GGA-PBE predicts that a (100)-oriented CaNi2Ge2 surface (I4/mmm) (6.1 Å thick layer) has a density of states within about 0.2 eV of the Fermi energy of 0.521 states/eV per atom. PW91 gives a (110) surface slab of tantalum monocarbide (roughly 10 angstroms thick) a density of states within about 0.2 eV of the Fermi energy of 0.375 states/eV per atom. r²SCAN predicts that a (110) surface slab of MnCoPtNi (approximately 8 Å thick, indexed in the ordered unit cell, with W on the outermost Mn sites) has a density of states within about 0.2 eV of the Fermi energy of 0.716 states/eV per atom, a near-EF spin polarization of -31.13 % and a highest spin magnetic moment among all atomic sites of 3.349 Bohr magnetons. GGA-PBEsol predicts that a (11-20)-oriented MnFe3 surface (R-3m) (7.2 Å thick layer) (remark: doubtful) has a density of states within about 0.2 eV of the Fermi energy of 1.781 states/eV per atom.